Computed values

[HSE06] SnCs2GeF2Br4 (space group Pm) (remark: doubtful: the cell and its end members may not have kept one structure): mixing enthalpy with respect to P21/m CsSnFBr2 and P21/m CsGeFBr2 = 2.280 meV per atom